First-principles data

1. monoclinic Ga₇P₆Sb (Cm): DFT (PBEsol) calculated lowest direct bandgap 0.799 eV
2. Sn4Cd2S3Te3 (P2/m), on the lattice of Sn4Ge2S3Te3: B3PW91 (remark: doubtful) calculated lowest direct bandgap 0.652 eV
3. monoclinic scandium oxybromide (C2/m), in the ScOI lattice: DFT-LDA calculated lowest direct bandgap 3.063 eV
4. thiourea (CH4N2S) phase VI (Pnma), at 3 GPa: DD-r2SCANH calculated lowest direct bandgap 5.500 eV
5. triclinic C₁₀H₇Bi₃ (P-1), in the C₁₀H₇Sb₃ lattice: HSE06+D3 calculated lowest direct bandgap 1.257 eV
6. orthorhombic ordered Sn₀.₅Si₀.₂₅Ge₀.₂₅O₂ (Pmma): HSE06 hybrid DFT calculated lowest direct bandgap 3.580 eV
7. orthorhombic Al₂In₃B₃P₈ (P222), biaxial ε∥ = +2%, (010) plane: M08-HX calculated lowest direct bandgap 3.359 eV
8. B3 beryllium telluride, biaxial ε∥ = +1.6%, (111) plane: B3PW91 calculated lowest direct bandgap 4.686 eV [experiment: unstrained BeTe (zinc blende, F-43m): smallest direct gap 4.1 eV (300 K, optical reflection)]